| compound | functional | remark | result |
|---|---|---|---|
| single Mn adatom on TiN(111) with 1 ML of O occupying the sites of the next N layer | r²SCAN+rVV10 | an idealized termination | distance to the nearest O atom (at its lowest site) 2.01 Å; height above the clean surface's outermost atom (at its lowest site) 1.26 Å; Bader charge (at its lowest site) 1.36 e; magnitude of its Hirshfeld spin moment (at its lowest site) 4.61 μB |
| one adsorbed Bi atom on the bare (100) surface of MgO | r²SCAN+rVV10 | - | distance to the nearest O atom (at the easiest hop's saddle) 3.18 Å; height above the clean surface's outermost atom (at the easiest hop's saddle) 3.08 Å; Bader charge (at the easiest hop's saddle) -0.04 e; magnitude of its Hirshfeld spin moment (at the easiest hop's saddle) 2.62 μB |